DFT results

- monoclinic Mo2CoS4 (C2/m, monoclinic), +1% biaxial strain in the (010) plane: GGA-PBE density of states N(E) averaged over approximately EF ± 0.2 eV 0.496 states/eV per atom, total energy per atom referenced to zero strain 2.139 meV/atom, mean in-plane stress σ∥ (positive = tensile) 2.295 GPa
- rutile manganese dioxide, +0.75% uniaxial strain along [110]: PET-OMat-S (machine-learned potential) total energy per atom referenced to zero strain 0.629 meV/atom, uniaxial stress (+ tensile, − compressive) 2.711 GPa
- K2SrC2O6 (R-3m): LDA+U conduction-band effective mass 0.71 m_0
- rhombohedral ordered In0.75Sc0.25N (R3m, rhombohedral): GGA-PBEsol cell volume per atom 15 Å³/atom